Calculations on a Cl atom (bonded to Mo) of intact adsorbed MoO2Cl2 on bare In0.5Ga0.5As(110) (coverage 0.69 per nm²) with r2SCAN ΔSCF on r2SCAN+rVV10 geometries (remark: not checked against measurements; the alloy is an ordered stand-in) yield a Cl 2p3/2 binding-energy shift excluding final-state relaxation, relative to Cl bound to Mo in gaseous MoO2Cl2 of -0.99 eV.

Calculations on a Cl atom (in Cl3Si; bonded to Si) of the adsorbed product of the step SiCl3* → SiCl2* + Cl* (earlier: Si2Cl6 dissociates at its bond to SiCl3; SiCl3 = trichlorosilyl) on pristine TiN(100) (coverage 0.86 per nm²) with r2SCAN ΔSCF on r2SCAN+rVV10 geometries (remark: not checked against measurements; the program warned about the relaxation's electronic state; the product may have lower forms) yield a Cl 2p3/2 BE shift, initial-state part (adsorbate-free surface WF added, reference: Cl bonded to Si in gas-phase Si2Cl6) of -2.21 eV.